At the r2SCAN+rVV10 with HSE06 band edges level, a missing Se atom (V_Se) in NaDySe2 in R-3m (remark: further charges may be stable) shows a zero-phonon line (ZPL) for hole capture at q = +1 of 1.47 eV, a lattice reorganization energy λ (h⁺ capture, initial q = +1) of 0.57 eV, an average vibrational quantum for hole capture by a center of charge +1 of 17 meV, a lower limit of the Huang-Rhys parameter for hole capture at q = +1 of 33.2, a classical barrier ΔE_b for non-radiative hole capture in the +1 charge state of 0.36 eV and a PL peak position for radiative hole capture by the +1 charge state of 0.90 eV.